| crystal | symmetry | system | functional | remark | result |
|---|---|---|---|---|---|
| delafossite YCuO2 | R-3m | Pb substituting for Cu, 1 in 7 | LDA+U | - | cell spin magnetic moment 0.988 μB; highest spin magnetic moment among all atomic sites 0.369 μB |
| Li2VAlO4 | Pmmn | neutral V-on-Li antisite, 32-atom cell | PBE | - | cell spin magnetic moment 10 μB; highest spin magnetic moment among all atomic sites 2.475 μB |
| ScInAl2O6 | R3 | neutral Al vacancy (site 2 of 2), 40-atom cell | r2SCAN | - | cell spin magnetic moment 3 μB; highest spin magnetic moment among all atomic sites 0.514 μB |
| MnSb₂F₁₂ | - | Sn_Sb in a sheet, 25% Sn | r2SCAN | - | cell spin magnetic moment 9 μB; highest spin magnetic moment among all atomic sites 4.064 μB |
| Mg₄CdS₅ | No. 8 | neutral Va_Mg (site 2 of 4), 30-atom cell | LDA | - | cell spin magnetic moment 1.91 μB; highest spin magnetic moment among all atomic sites 0.234 μB |
| Ga₄Se₃S | No. 156 | I_Se (site 1 of 3), 8.33% I | r2SCAN+D3(BJ) | doubtful: the moment doesn't fit the electron count, so bands are partly filled on this k-mesh | cell spin magnetic moment 0.778 μB; highest spin magnetic moment among all atomic sites 0.050 μB |
| triclinic Al₁₁Mn₄ | - | Ti_Mn (site 1 of 2), 1 in 8 | PBE | - | cell spin magnetic moment 2.942 μB; highest spin magnetic moment among all atomic sites 1.628 μB |
| CrO₃ | No. 40 | N_O (site 2 of 3), 4.17% N | rVV10 | - | cell spin magnetic moment 1 μB; highest spin magnetic moment among all atomic sites 0.418 μB |
| GeSe₂ | - | In_Ge in a sheet, 1 in 12 | LDA | doubtful | cell spin magnetic moment 0.026 μB; highest spin magnetic moment among all atomic sites 0.002 μB |
| CaF2 | I4/mmm | neutral F vacancy, under +1% of biaxial strain in the (001) plane, 24-atom cell | PBE+D4 | - | cell spin magnetic moment 1 μB; highest spin magnetic moment among all atomic sites 0.299 μB |
| Ni | - | In_Ni, 6.25% In | LDA | doubtful | cell spin magnetic moment 7.425 μB |
| In2Ga2SSe3 | P3m1 | Pb substituting for In (next to 1 Ga and 3 S), 12.5% Pb | PBE+D3(BJ) | doubtful: the moment doesn't fit the electron count, so bands are partly filled on this k-mesh | cell spin magnetic moment 0.734 μB; highest spin magnetic moment among all atomic sites 0.095 μB |